PBEsol predicts that Sb incorporated on the Sn sublattice ($\mathrm{Sb_{Sn}}$) in Si$_4$Sn$_3$Ge (P-43m) (8.33% Sb) has a density of states within about 0.4 eV of the Fermi energy of 0.236 states/eV per atom.
r2SCAN predicts that a slab cut parallel to the (110) plane of CoCuAl$_2$ (about 10 Å thick, with Ni for the outermost Al) has a density of states within about 0.2 eV of the Fermi energy of 0.537 states/eV per atom, a spin polarisation near the Fermi level of -29.02 % and a largest on-site spin moment of 1.876 Bohr magnetons.